Compound & Space group & System & Method & Remark & Result \\
\hline
monoclinic HfO2 & P21/c & vacancy of Hf next to interstitial Li, charge -1 & r2SCAN & such values missed their lab check & initial-state O 1s core-level binding energy shift relative to the pristine crystal for an atom 2.6 Å from the defect center -0.77 eV; initial-state ΔEB(O 1s), defective minus perfect crystal, for a single atom 3.5 Å from the defect centre (lower signed value of 2 site types there) -0.22 eV; O 1s BE(defective) − BE(pristine), initial state only, single atom, higher-valued of 2 kinds of site at 3.5 Å from the defect centre -0.13 eV; O 1s core-electron binding energy shift ΔCEBE referenced to defect-free bulk (initial-state model, mean of 2 atoms at a distance of 3.6 Å from the defect centre) -0.29 eV \\
interstitial O at the coincidence interface of RhAl(110) with O-terminated α-quartz SiO2(0001) & - & one solute atom per 1.25 nm², matched at 10:6 surface cells, rotated by 0°, SiO2 strained by 0.9% and -1.1% & PBEsol & the same calculation in r2SCAN missed its lab check; an idealized interface, with no sites tried inside the SiO2; the partner has distorted; the conductor would break within itself first; the fracture surfaces are metastable; the bare oxygen-rich face may have a lower form & Rice-Wang ΔW_sep per solute, solute retained on the cleaved RhAl surface (< 0 embrittling) -1.77 eV \\
H_i near the SiO2/4H-SiC(0001) and (000-1) interfaces (structure model 3) & - & 0.1 Å into the amorphous SiO2 from interface 2, the C face, (000-1), of 4H-SiC against SiO2, bonded to 1 C at charge +1, bonded to 1 Si at charge -1 & r2SCAN & one site in one model; shallow levels aren't counted; its depth differs with its charge & stable charge state q at EF = EV (4H-SiC) 1 e; thermodynamically stable charge state with the Fermi level at the 4H-SiC CBM -1 e \\
Mo((CH3)3CN)2Cl2 adsorbed on Mo(110) precovered with 11.4 O per nm² & - & 1.75 nm² cell & rev-vdW-DF2 & the layer rearranges into a higher form than its reference, and a lower one may exist; it may split as it lands; the layer has a lower arrangement that the search missed & shortest Mo(adsorbate)–Mo(surface) bond length 2.57 Å; shortest N-Mo distance (adsorbate N, surface Mo) 2.18 Å; shortest Cl-Mo distance (adsorbate Cl, surface Mo) 2.54 Å; max. C-C bond length (adsorbate) 1.55 Å; intra-adsorbate Mo–H bond length 2.16 Å; longest Mo–N bond in the adsorbed species 2.00 Å \\
Se_N at an interfacial N dangling bond with three Ga back-bonds in Si3N4 on the polar faces of GaN & - & 1.0 Å deep in GaN, interface 2, N-face (000-1) GaN/Si3N4 & TASK & one site in one model; the same calculation in HSE06 missed its lab check & ε(+2/+1) − E_VBM, GaN 0.26 eV; ε(+1/0) − E_VBM, GaN 0.56 eV \\
ordered Hf0.5Zr0.5O2 & #7 & Ga-N pair (Ga_Hf–N_O), polar orthorhombic phase, Hf and Zr in alternate (001) planes, charge +3, spin 1/2, on the O site with 1 Hf and 2 Zr at a mean 2.11 Å, about C1 symmetry, nucleus: Zr with 7 O at 2.03 to 2.36 Å, 3.31 Å from the atom with the most spin & HSE06 & - & quadrupole interaction constant eQV_zz/h for zirconium-91 -51.0 MHz; ηQ 0.21; integrated spin magnetization in the atom's Voronoi volume 0.010 electrons; spin-up minus spin-down s occupation in the atom's PAW sphere 0.002 electrons; net p-electron spin within the atom's projector augmented-wave sphere 0.001 electrons; d-projected spin magnetization within the atom's PAW sphere 0.006 electrons \\
4H-SiC & - & B-Mg pair (B_C–Mg_Si), on the quasi-cubic site of C and the quasi-cubic site of Si, net spin 1 μB at charge +2 and 2 μB at charge +1 & DD-r2SCAN & it has rearranged away from the named sites; one charge is never the lowest (negative U); the same atoms are lower as another defect & transition level ε(2+/+) measured from the VBM 1.61 eV; transition level ε(2+/+) measured down from the CBM 1.90 eV \\
adsorbate-free Au(111) & - & C atom (in CH3; bonded to 3 H, and to Au of the surface) of the adsorbed product of the step AlMe3 → AlMe2* + Me*, coverage 0.86 × 10¹⁴ cm⁻² & PBEsol ΔSCF on r2SCAN+rVV10 geometries & its lab check passed, but had no case like this; the real surface's full reconstruction is left out; the product may have lower forms & C 1s core-level binding energy (CLBE, Fermi-level reference, aligned to one measured peak) 282.88 eV \\
bare a-Al2O3 & - & ligand transfer O* + TiF4 → O-TiF3* + F*, which hands F to a top Al atom (originally bonded to 3 O), surface area of 1.11 nm² per cell & r2SCAN+rVV10 & one patch of a glass that a learned potential made & TS Bader partial charge on the reacting O atom -1.49 e; TS Bader partial charge on the reacting Al atom 2.58 e; TS Bader partial charge on the reacting Ti atom 2.42 e; TS Bader partial charge on the reacting F atom -0.88 e \\
adsorbate-free Ru(0001) & - & surface Ru atom (bonded to 9 Ru, and to Cl of the adsorbate; level with the adsorbate-free surface's top heavy atom; one of 5 alike) beside the adsorbed product of the step SiCl4 → SiCl3* + Cl*, coverage 0.99 × 10¹⁴ cm⁻² & PBEsol ΔSCF on r2SCAN+rVV10 geometries & its lab check passed, but had no case like this; the product may have lower forms & Ru 3d5/2 core-level binding energy (CLBE, Fermi-level reference, aligned to one measured peak) 279.77 eV; Ru 3d5/2 core-level shift with respect to the substrate line -0.22 eV \\
W(NtBu)2(NMe2)2 adsorbed on bare rutile TiO2(110) & - & intact molecule, surface coverage 0.65 nm^-2 & ωB97M-V//r2SCAN+rVV10 & not checked against measurements; partly dissociated, with a bond stretched by over 18%; depends on the slab's thickness; at best metastable, as a reacted form is lower in r2SCAN+rVV10 & E_ads (negative for stable adsorption) -2.03 eV \\
SiO2 on (111) silicon & - & O atom (bonded to 2 Si at 1.62 to 1.65 Å with an angle of 137°; 3.8 Å from the defect's centre; 0.5 Å into the amorphous SiO2 from the interface) at a Si dangling bond (backed by three Si, a centre of the Pb family) (charge +1; 1.5 Å into the Si from the interface) in a stack & HSE06 & one small model of the interface & q_IAO(O) in the ground state -0.90 e \\
GB diffusion of Ru in the Σ5 (310)[001] symmetric tilt GB of fcc Cu & - & - & RPBE & the same calculation in r2SCAN missed its lab check & relative energy of substitutional Ru, referenced to the most stable Ru state there 0.00 eV; energy of the Ru–vacancy pair on the Cu lattice sites above the Ru ground-state configuration there 0.58 eV; energy of the Ru interstitial/interstitialcy relative to the lowest-energy Ru configuration there 0.30 eV \\
α-BeO & - & Ag at an interstitial site (Ag_i) & DD-RSH-CAM & a lower state may be missing; the guest may have taken a host atom's site; the carriers may be the host's own; this method missed its lab check on levels & zero-phonon line for hole capture in charge state 0 7.95 eV; reorganisation energy λ for hole capture by a centre of charge 0 1.35 eV; photoluminescence peak energy for radiative recombination of a valence-band hole with the defect in charge state 0 6.60 eV; PL FWHM (300 K, hole capture, initial charge 0) 0.90 eV \\
α-cristobalite SiO2(101) surface with 4.9 single silanol groups/nm² & - & reaction O-InMe2* + MeOH → O-InMe(OMe)* + CH4 (co-reactant's ligand exchange; following O-H* + InMe3 → O-InMe2* + CH4; the grafted In is bonded to one O and one OH of the surface), in-plane supercell area of 1.63 nm² & HSE06-D3(BJ)//r2SCAN+rVV10 & - & calculated thin-slab band gap with surface states for the starting surface 5.89 eV; position of the slab's highest filled level on the vacuum scale prior to the reaction step -7.14 eV; slab LUMO energy relative to vacuum before the reaction step -1.25 eV; calculated transition-state bandgap of the thin slab with surface states included 6.13 eV; calculated thin-slab band gap including surface states after the reaction and removal of any gaseous product 6.00 eV; highest occupied level of the slab relative to the vacuum level after the reaction and removal of any gaseous product -7.33 eV \\
fluorine substituting for oxygen in amorphous indium gallium zinc oxide (In:Ga:Zn = 1:1:4) & - & O site with d(O–Ga) = 1.82 Å and d(O–Zn) = 1.90, 1.94 Å in the defect-free cell & HSE06 & a learned potential made the glass; not checked against measurements; one site in one model; one of its charges may have a lower form & transition level ε(+/-) measured down from the CBM -0.47 eV \\
the aqueous cleavage of the Si-H bond of SiH-H on an edge of a ten-atom cage cut from silicon and capped with H, as on a (100) face (a cluster model of silicon) by NH2O⁻ & - & 3 further explicit waters, etchant at 1 mol/L, associative path & PBE0-D3(BJ)/SMD//B3LYP-D4 & this method missed its lab check; the change with temperature is unreliable & base-10 logarithm of the per-bond Eyring rate in s⁻¹ at 80 °C and an etchant concentration of 1 mol L⁻¹ 1.5 \\
reaction 86/5 CuAl(s) + [Cu(Me-amd)]2(g) → 32/15 Cu9Al4(s) + 7/6 Al4C3(s) + 4 AlN(s) + 9/2 CH4(g) & - & Me-amd: N,N'-dimethylacetamidinate & r2SCAN+rVV10//rev-vdW-DF2 & this method missed its lab check, putting depositions too far uphill & electronic reaction energy ΔEr -17.52 eV; ΔG at 200 °C with each gas at 1 bar -19.59 eV; ΔG at 300 °C with each gas at 1 bar -19.90 eV; ΔG at 400 °C with each gas at 1 bar -20.24 eV \\
α-GaN & - & B-vacancy pair (B_Ga–V_Ga), charge 0, C1 symmetry, local vibrational mode: the 3rd highest of 6, in a phonon gap & RPBE at r2SCAN's lattice & its lab check passed, but had no case like this; the ground state's spin is unsure & harmonic wavenumber ν̃ 478 cm-1 \\
the aqueous cleavage of the Sn-O bond of Sn(OH)-OSnOH (a cluster model of SnO) by H2O2 (keeping its O-O bond) & - & 3 further explicit waters, etchant at 1 mol/L, a second alternative to the lowest path found, a path on which the metal first binds the new group & LC-ωPBE-D3(BJ)/SMD//B3LYP-D4 & this method missed its lab check; the metal has fewer neighbors than in many solids, so may react far more easily than its film; the metal may hold too few waters; ωB97M-V's barriers on metals are below measured ones; forms with a further bridge, which can be much lower, were left out & Δ‡G at 25 °C (greatest increase from the reactants or any preceding local minimum) 47.4 kJ mol⁻¹ \\
wurtzite ZnO & #186 & Pd substitutional on Zn (Pd_Zn), most stable geometry for each charge state & HSEsol & not checked against measurements & transition level ε(+/0) measured from the VBM 1.15 eV; rate of change with pressure of ET − EV for the (+1/0) level -11 meV/GPa; pressure coefficient of the (+1/0) transition level relative to the conduction band, as depth below the CBM 25 meV/GPa \\
2H-AlN & - & Ge-O pair (Ge_Al–O_N), charge -1, spin 1/2, about C1 symmetry, nucleus: Al with 1 O at 1.84 Å and 3 N at 1.90 to 1.96 Å, 2.77 Å from the atom with the most spin & PBEsol on HSE06 geometries & this charge is never the stable one & integrated spin magnetization in the atom's Voronoi volume 0.111 electrons \\
gaseous SeCl(OtBu) & - & name: (tert-butoxo)chloroselenium & B2GP-PLYP-D3(BJ)//ωB97X-D3(BJ) & not checked against measurements; the ion is at best metastable & first adiabatic ionization energy 8.29 eV \\
a-InGaZnO (In:Ga:Zn = 1:4:1) & - & O atom (neighbours Ga at 1.85 Å (which has 4 O), In at 2.06 Å (4 O), Zn at 2.06 Å (4 O); 3.37 Å from the defect) at an O vacancy (charge +2; the missing O was bonded to 1 In, 1 Ga and 1 Zn; nearest metals Ga at 2.0 Å, Zn at 2.3 Å, In at 2.8 Å, Ga at 3.1 Å and Zn at 3.1 Å) & HSE06 on r2SCAN geometries & such values missed their lab check; a learned potential made the glass; includes a lasting rearrangement of the glass & electric quadrupole coupling constant C_Q of the O-17 nucleus 6.13 MHz; asymmetry parameter η of the electric field gradient tensor 0.32 \\
β-Ga2O3 (010), clean surface & - & top Ga atom (originally bonded to 3 O) carrying 3 Cl and 1 CO (the surface has 3 H on its O atoms), surface area of 1.37 nm² per cell & r2SCAN+rVV10 & a state may be metastable; the surface is metastable, as it has a lower form & Ga atom outward displacement 1.82 Å \\
wurtzite AlN with silicon substituted on 6.25% of cation sites and a compensating cation-vacancy concentration of 2.08% of cation sites & - & biaxially strained (-3%) (0001) film, single Al44Si3N48 SQS, coherent polarization reversal through the layered hexagonal phase & r2SCAN & not checked against measurements & polarisation switching barrier 636.7 meV per formula unit; ΔE between final and initial polarization states, E_final − E_initial, with dopants kept on their original sites -0.2 meV per formula unit; c-axis spontaneous polarization, half the polarization change on switching 151.0 μC cm⁻² \\
insertion Ti(CH3)Cl3(g) + SiF2(g) → Ti(SiClF2)(CH3)Cl2(g) & - & - & ωB97X-D3(BJ) & - & d(Ti–Cl) of the broken bond in the product 3.74 Å; Mayer bond order between the formerly bonded Ti and Cl atoms in the product 0.06; new Ti–Si bond length in the product 2.48 Å; Mayer bond order of the new Ti-Si bond in the product 0.91; new Si–Cl bond length in the product 2.04 Å; Mayer bond order of the new Si-Cl bond in the product 1.19 \\
the reaction Mo(PF3)* → Mo* + PF3* on Si-terminated hexagonal MoSi2(10-11) & - & - & r2SCAN+rVV10//rev-vdW-DF2 & this method puts whole depositions too far uphill & reaction energy for separately adsorbed reactants and products 0.33 eV \\
Ti5Si3 & P63/mcm & interstitial C next to a vacancy of Ti, vacancy on the 6g Ti site & r2SCAN & not checked against measurements; a lower pair with a displaced host atom isn't counted; probably only metastable against splitting into two defects & defect formation energy relative to the lowest-energy C site at the Ti-rich limit where a native defect becomes spontaneous 4.80 eV; defect formation energy relative to the lowest-energy C site at the Si-rich limit where a native defect becomes spontaneous 3.23 eV; relative formation energy of C (most stable site = 0) at chemical potentials midway between the two limits 4.01 eV \\
amorphous ternary oxide containing indium and gallium in a mole ratio of 3 to 1 & - & O atom (bonded to 3 In and 1 Ga; 3.41 Å from the defect) at an O vacancy holding one H (charge +1; as H on metal; the missing O was bonded to 3 In and 1 Ga; nearest metals Ga at 2.0 Å, In at 2.1 Å, In at 2.2 Å, In at 2.4 Å and In at 3.6 Å) & LAK on r2SCAN geometries & such values missed their lab check; a learned potential made the glass & electric quadrupole coupling constant C_Q of the O-17 nucleus 2.59 MHz \\
reaction RhCp(CO)2* + O* → Rh(CO)2* + cyclo[CH(O)CHCHCHCH]* on Rh(100) & - & - & rev-vdW-DF2 & this method puts whole depositions too far uphill; an adsorbate's ring lies on the surface, and has nearly left its metal & reaction energy for separately adsorbed reactants and products -0.02 eV \\
Ta(NMe2)5 adsorbed on fluorinated bixbyite In2O3(111), with 3.4 bridging F per nm² & - & intact molecule, surface coverage 0.56 nm^-2 & HSE06-D3//r2SCAN+rVV10 & not checked against measurements; a bond of the surface opens & E_ads (negative for stable adsorption) -2.03 eV \\